We ran ωB97M-V//ωB97X-D3(BJ) on the reactant complex of the gas-phase abstraction Ir(MeCp)(chd) + Cl → Ir(cyclo[CH2CHCHCHCHCH])(MeCp) + HCl (doublet; chd: 1,3-cyclohexadiene) (remark: not checked against measurements) and found that its H_rel (298 K, separated reactants as zero) is -156.8 kJ mol⁻¹. When the product complex of the gas-phase ligand exchange Ni(acac)2 + AlH(CH3)2 → NiH(acac) + Al(acac)(CH3)2 (triplet; acac: acetylacetonate) is calculated with ωB97M-V//ωB97X-D3(BJ) (remark: not checked against measurements; a ground state's spin is unsure), the H_rel (298 K, separated reactants as zero) is -162.6 kJ mol⁻¹. When an intermediate of the gas-phase insertion MoO2Cl2 + GeH2 → MoO2(GeH2Cl)Cl (singlet, with both the old and the new bonds) is calculated with r2SCAN-D4//ωB97X-D3(BJ) (remark: not checked against measurements), the H_rel (298 K, separated reactants as zero) is -137.2 kJ mol⁻¹. When the product complex of the gas-phase protolysis Ti(N(CH3)2)4 + CH3CH(CH3)OH → Ti(CH3CH(CH3)O)(N(CH3)2)3 + HN(CH3)2 (total electron spin 0) is calculated with r2SCAN-D4//ωB97X-D3(BJ) (remark: not checked against measurements), the H_rel (298 K, separated reactants as zero) is -104.6 kJ mol⁻¹. When the product complex of the gas-phase protolysis Hf(N(CH3)2)4 + (CH3)2NNH2 → Hf(CH3N(CH3)NH)(N(CH3)2)3 + HN(CH3)2 (singlet) is calculated with PBE0-D3(BJ)//ωB97X-D3(BJ) (remark: not checked against measurements), the H_rel (298 K, separated reactants as zero) is -78.1 kJ mol⁻¹. When the entrance-channel complex of the gas-phase Nb(CH3O)5 + CH3 → Nb(CH3O)4(HCHO) + CH4 abstraction (in the doublet electronic state) is calculated with PW6B95-D3(BJ)//ωB97X-D3(BJ) (remark: not checked against measurements), the H_rel (298 K, separated reactants as zero) is -8.4 kJ mol⁻¹. When the reactant complex of the gas-phase protolysis Ru(EtCp)(dmpd) + HCOOH → Ru(HCOO)(dmpd) + EtCpH (singlet; EtCpH: 1-ethylcyclopentadiene, dmpd: 2,4-dimethylpentadienyl) is calculated with PW6B95-D3(BJ)//ωB97X-D3(BJ) (remark: not checked against measurements), the H_rel (298 K, separated reactants as zero) is -39.6 kJ mol⁻¹. When the reactant complex of the gas-phase ligand exchange Mo((CH3)3CN)2(N(CH3)2)2 + Al(CH3)3 → Mo((CH3)3CN)2(N(CH3)2)(CH3) + Al(N(CH3)2)(CH3)2 (total electron spin 0) is calculated with r2SCAN-D4//ωB97X-D3(BJ) (remark: not checked against measurements), the H_rel (298 K, separated reactants as zero) is -105.6 kJ mol⁻¹. We ran PW6B95-D3(BJ)//ωB97X-D3(BJ) on an intermediate of the gas-phase ligand exchange Ta(N(CH3)2)5 + SiH2Cl2 → Ta(N(CH3)2)4Cl + SiH2ClN(CH3)2 (singlet spin state, old bonds retained alongside the new) (remark: not checked against measurements) and found that its H_rel (298 K, separated reactants as zero) is -33.0 kJ mol⁻¹. When the reactant complex of the gas-phase ligand exchange Ir(acac)3 + BH3 → IrH(acac)2 + BH2OC(CH3)(CHC(CH3)(O)) (singlet; acac: acetylacetonate) is calculated with PBE0-D3(BJ)//ωB97X-D3(BJ) (remark: not checked against measurements), the H_rel (298 K, separated reactants as zero) is -62.1 kJ mol⁻¹. When a ligand-exchange intermediate for RhF6(g) + SiCl4(g) → RhClF5(g) + SiCl3F(g) (quartet, whose only reacting bonds are the old Rh-F and the new Si-F) is calculated with ωB97M-V//ωB97X-D3(BJ) (remark: not checked against measurements), the H_rel (298 K, separated reactants as zero) is -105.8 kJ mol⁻¹. We ran PBE0-D3(BJ)//ωB97X-D3(BJ) on the reactant complex of the gas-phase ligand exchange Co(tmeda)Cl2 + SiH2Cl2 → CoH(tmeda)Cl + SiHCl3 (quartet; tmeda: tetramethylethylenediamine) (remark: not checked against measurements) and found that its H_rel (298 K, separated reactants as zero) is -22.6 kJ mol⁻¹.